Calculated properties

* BaYCo2O5 in P1, No. 1: r²SCAN+U mean Bader basin volume (Ba) 21.6 Å³, mean Bader basin volume (Y) 12.0 Å³, mean Bader basin volume (Co) 9.2 Å³, mean Bader basin volume (O) 12.4 Å³
* MgHg2 in I4/mmm, No. 139: r²SCAN mean Bader basin volume (Mg) 7.3 Å³, mean Bader basin volume (Hg) 29.0 Å³
* YZr2Pb in Cmcm: r²SCAN mean Bader basin volume (Y) 18.4 Å³, mean Bader basin volume (Zr) 22.4 Å³, mean Bader basin volume (Pb) 41.5 Å³
* CaPd2Zn4 in P42/mnm: r²SCAN mean Bader basin volume (Ca) 13.7 Å³, mean Bader basin volume (Pd) 22.5 Å³, mean Bader basin volume (Zn) 14.7 Å³
* CrRh in Pmma, No. 51: r²SCAN mean Bader basin volume (Cr) 10.2 Å³, mean Bader basin volume (Rh) 16.7 Å³
* Hf3Fe2Pd in P4/mmm: r²SCAN mean Bader basin volume (Hf) 14.3 Å³, mean Bader basin volume (Fe) 17.5 Å³, mean Bader basin volume (Pd) 21.3 Å³
* Sc5Sb in Cmmm, No. 65: r²SCAN mean Bader basin volume (Sc) 19.4 Å³, mean Bader basin volume (Sb) 40.1 Å³
* YFeIn4 in Cmcm, No. 63: r²SCAN mean Bader basin volume (Y) 18.2 Å³, mean Bader basin volume (Fe) 16.9 Å³, mean Bader basin volume (In) 25.2 Å³
* Pt2RhSi in Fmmm: r²SCAN mean Bader basin volume (Pt) 16.8 Å³, mean Bader basin volume (Rh) 14.5 Å³, mean Bader basin volume (Si) 8.6 Å³
* Ca13In14 in C2/m: r²SCAN mean Bader basin volume (Ca) 16.8 Å³, mean Bader basin volume (In) 40.5 Å³
* V2MoAu in P4/nmm: r²SCAN mean Bader basin volume (V) 11.2 Å³, mean Bader basin volume (Mo) 17.9 Å³, mean Bader basin volume (Au) 19.3 Å³
* Ba2LaInTe5 in Cmc21, No. 36: r²SCAN+rVV10 mean Bader basin volume (Ba) 28.9 Å³, mean Bader basin volume (La) 23.6 Å³, mean Bader basin volume (In) 23.6 Å³, mean Bader basin volume (Te) 46.4 Å³
* Mg2VRh3 in Cmmm, No. 65: r²SCAN mean Bader basin volume (Mg) 5.1 Å³, mean Bader basin volume (V) 9.4 Å³, mean Bader basin volume (Rh) 22.0 Å³
* ScFe6Ge6 in P6/mmm: r²SCAN mean Bader basin volume (Sc) 10.9 Å³, mean Bader basin volume (Fe) 11.5 Å³, mean Bader basin volume (Ge) 16.6 Å³
* Ca3Pd6Ga2 in Im-3m, No. 229: r²SCAN mean Bader basin volume (Ca) 15.1 Å³, mean Bader basin volume (Pd) 21.4 Å³, mean Bader basin volume (Ga) 18.5 Å³
* Ba6Mg5Zn in Cmmm, No. 65: r²SCAN mean Bader basin volume (Ba) 35.9 Å³, mean Bader basin volume (Mg) 45.6 Å³, mean Bader basin volume (Zn) 43.1 Å³
* Ca2ScInO5 in Cmc21: r²SCAN mean Bader basin volume (Ca) 12.2 Å³, mean Bader basin volume (Sc) 9.0 Å³, mean Bader basin volume (In) 12.0 Å³, mean Bader basin volume (O) 15.2 Å³
* Y3Ag2Ga4 in C2/m, No. 12: r²SCAN mean Bader basin volume (Y) 16.3 Å³, mean Bader basin volume (Ag) 24.9 Å³, mean Bader basin volume (Ga) 22.2 Å³
* C12H14N2OS in P-1, No. 2: r²SCAN+rVV10 mean Bader basin volume (C) 9.4 Å³, mean Bader basin volume (H) 6.3 Å³, mean Bader basin volume (O) 17.2 Å³, mean Bader basin volume (N) 14.5 Å³, mean Bader basin volume (S) 25.0 Å³
* Rb3Sr2PaTe6 in C2/m, No. 12: r²SCAN+rVV10 mean Bader basin volume (Rb) 30.4 Å³, mean Bader basin volume (Sr) 20.8 Å³, mean Bader basin volume (Pa) 22.4 Å³, mean Bader basin volume (Te) 53.9 Å³
* CsFeMo2O8 in P-3, No. 147: r²SCAN+U mean Bader basin volume (Cs) 35.5 Å³, mean Bader basin volume (Fe) 7.4 Å³, mean Bader basin volume (Mo) 11.5 Å³, mean Bader basin volume (O) 17.9 Å³
* C26H34Cl2N6O4 in P-1, No. 2: r²SCAN+rVV10 mean Bader basin volume (C) 10.0 Å³, mean Bader basin volume (H) 4.6 Å³, mean Bader basin volume (O) 19.6 Å³, mean Bader basin volume (N) 14.2 Å³, mean Bader basin volume (Cl) 35.1 Å³
* Sr4Pd4Si3 in C2/c: r²SCAN mean Bader basin volume (Sr) 19.2 Å³, mean Bader basin volume (Pd) 25.5 Å³, mean Bader basin volume (Si) 23.0 Å³
* SrRu2B2 in I4/mmm, No. 139: r²SCAN mean Bader basin volume (Sr) 19.5 Å³, mean Bader basin volume (Ru) 19.6 Å³, mean Bader basin volume (B) 12.6 Å³
* TbCuS2 in P21/c, No. 14: r²SCAN mean Bader basin volume (Tb) 15.7 Å³, mean Bader basin volume (Cu) 12.4 Å³, mean Bader basin volume (S) 23.2 Å³
* BiMnInO6 in P-31c, No. 163: r²SCAN+U mean Bader basin volume (Bi) 12.5 Å³, mean Bader basin volume (Mn) 6.6 Å³, mean Bader basin volume (In) 12.0 Å³, mean Bader basin volume (O) 12.6 Å³
* TiV5Mn6 in Cmmm: r²SCAN mean Bader basin volume (Ti) 10.2 Å³, mean Bader basin volume (V) 11.5 Å³, mean Bader basin volume (Mn) 15.1 Å³
* Ta5Ru6Al in Immm, No. 71: r²SCAN mean Bader basin volume (Ta) 13.3 Å³, mean Bader basin volume (Ru) 18.6 Å³, mean Bader basin volume (Al) 5.9 Å³
* ZrCuGeP in P4/nmm, No. 129: r²SCAN mean Bader basin volume (Zr) 13.7 Å³, mean Bader basin volume (Cu) 11.4 Å³, mean Bader basin volume (Ge) 18.7 Å³, mean Bader basin volume (P) 19.1 Å³
* Rb2CaMnCl6 in Fm-3m: r²SCAN+U+rVV10 mean Bader basin volume (Rb) 29.6 Å³, mean Bader basin volume (Ca) 12.4 Å³, mean Bader basin volume (Mn) 10.8 Å³, mean Bader basin volume (Cl) 32.5 Å³
* Ag4Si in P-421c, No. 114: r²SCAN mean Bader basin volume (Ag) 18.5 Å³, mean Bader basin volume (Si) 14.0 Å³
* Pd2SnSi in P21/m, No. 11: r²SCAN mean Bader basin volume (Pd) 18.3 Å³, mean Bader basin volume (Sn) 19.7 Å³, mean Bader basin volume (Si) 13.1 Å³